Computed values

## Ni3 Si1 [Pm-3m, #221], one I atom captured by the Ni monovacancy
RPBE on rescaled r²SCAN geometries results
remark: not checked against measurements; the lowest interstitial has a host atom off its site, which may take a high barrier to reach; the whole cell distorts with the interstitial, so it may depend much on the cell's size; the small cell strains the interstitial, raising its energy
log10 of the vacancy concentration per host atom required to trap 50% of the I at 100 °C: -49.7
log10 of the vacancy concentration per host atom required to trap 50% of the I at 400 °C: -27.2
log10 of the vacancy concentration per host atom required to trap 50% of the I at 800 °C: -16.7

## Ru1 Si1 [Pm-3m, #221], one I atom captured by the Ru monovacancy
PBEsol on rescaled r²SCAN geometries results
remark: not checked against measurements; the small cell strains the interstitial, raising its energy
log10 of the vacancy concentration per host atom required to trap 50% of the I at 100 °C: -71.2
log10 of the vacancy concentration per host atom required to trap 50% of the I at 400 °C: -39.1
log10 of the vacancy concentration per host atom required to trap 50% of the I at 800 °C: -24.3